Simulation summary

With r²SCAN, we obtain for Ni3Sn-type Ti₃In(101̄0) (5.1 Å film) a mean NN distance of 2.714 Å, a vertical distance between the film's topmost and bottommost nuclei of 3.635 Å and a shortest interatomic distance d_min of 2.637 Å.
Calculations on Ti₄Pd₄Zn(001) (I4/mmm) (5.7 Å film) with r²SCAN yield a mean NN distance of 2.677 Å, a vertical distance between the film's topmost and bottommost nuclei of 3.699 Å and a shortest interatomic distance d_min of 2.646 Å.
With r²SCAN, we obtain for Sc₄GaC₂Bi(112̄0) (P6̄m2) (6.7 Å film) a mean NN distance of 2.303 Å, a vertical distance between the film's topmost and bottommost nuclei of 6.056 Å and a shortest interatomic distance d_min of 2.110 Å.
Calculations on Ta₂Mo₅(101) (I4/mmm) (9.4 Å film) with r²SCAN yield a mean NN distance of 2.636 Å, a vertical distance between the film's topmost and bottommost nuclei of 8.645 Å and a shortest interatomic distance d_min of 2.486 Å.
With r²SCAN, we obtain for Ti₅C₄O(001) (Immm) (22.8 Å film) a mean NN distance of 2.088 Å, a vertical distance between the film's topmost and bottommost nuclei of 21.29 Å and a shortest interatomic distance d_min of 1.995 Å.
With r²SCAN, we obtain for Y₂HfO₅(001) (Cmcm) (16.1 Å film) a mean NN distance of 2.094 Å, a vertical distance between the film's topmost and bottommost nuclei of 14.26 Å and a shortest interatomic distance d_min of 1.957 Å.
With HSE, we obtain for K2NiF4-type Ca₂SiO₄(100) (I4/mmm) (7.1 Å film) a mean NN distance of 1.924 Å, a vertical distance between the film's topmost and bottommost nuclei of 5.721 Å and a shortest interatomic distance d_min of 1.724 Å.
Calculations on Ag₂SnSTe₂(100) (Cmc2₁) (13.2 Å film) with HSE yield a mean NN distance of 2.598 Å, a vertical distance between the film's topmost and bottommost nuclei of 11.42 Å and a shortest interatomic distance d_min of 2.504 Å.
Calculations on the (0001) surface of Ta4Mo (R-3m) (9.4 Å film) with r²SCAN yield a mean NN distance of 2.688 Å, a vertical distance between the film's topmost and bottommost nuclei of 8.008 Å and a shortest interatomic distance d_min of 2.597 Å.
Calculations on IrRhIn₂(110) (Fm3̄m) (4.5 Å film) with r²SCAN yield a mean NN distance of 2.769 Å, a vertical distance between the film's topmost and bottommost nuclei of 2.616 Å and a shortest interatomic distance d_min of 2.764 Å.
Calculations on Zn₃Se₂Te(101̄0) (P6₃mc) (10.6 Å film) with r²SCAN yield a mean NN distance of 2.450 Å, a vertical distance between the film's topmost and bottommost nuclei of 9.105 Å and a shortest interatomic distance d_min of 2.323 Å.
With rev-vdW-DF2, we obtain for a free-standing 2D crystal of CaBi₂O₄ (R3̄m) (1 layer) a mean NN distance of 2.165 Å, a thickness between the outermost atoms of 6.024 Å and a unit-cell parameter a of 3.940 Å.
Calculations on the (100) surface of Cs2AuBr7 (I4/mmm) (15.9 Å film) with HSE yield a mean NN distance of 2.762 Å, a vertical distance between the film's topmost and bottommost nuclei of 15.73 Å and a shortest interatomic distance d_min of 2.443 Å.
With r²SCAN, we obtain for CaNi₂P₄(010) (Fddd) (4.6 Å film) a mean NN distance of 2.234 Å, a vertical distance between the film's topmost and bottommost nuclei of 3.686 Å and a shortest interatomic distance d_min of 2.112 Å.
With GGA-PBEsol, we obtain for a (010) film of Ag3MnF7 (about 11 Å thick (on the ordered crystal's own axes), with Na for the outermost Ag) a mean NN distance of 1.941 Å, a thickness between the outermost atoms of 10.67 Å and a first-neighbor distance from a substitutional site to the film's host atoms of 2.083 Å.
With GGA-PBEsol, we obtain for a (001)-oriented film of Co₃PtNi₂ (about 10 Å thick, with Fe for the outermost Co) a mean NN distance of 2.477 Å, a thickness between the outermost atoms of 8.829 Å and a first-neighbor distance from a substitutional site to the film's host atoms of 2.512 Å.